Calculations on CO on an otherwise clean Ir(111) surface (coverage 0.98 per nm², intact) with vdW-DF2 yield a shortest C(adsorbate)-Ir(surface) bond length of 1.87 Å.
With rev-vdW-DF2, we obtain for the CCHCC adsorbate on the Al/Ir-terminated IrAl(110) facet a shortest adsorbate-to-substrate C–Ir bond distance of 1.95 Å, a shortest adsorbate-to-substrate C–Al bond distance of 2.18 Å, a longest intra-adsorbate C-C bond length of 1.42 Å and a C-H bond length of the adsorbed species of 1.09 Å.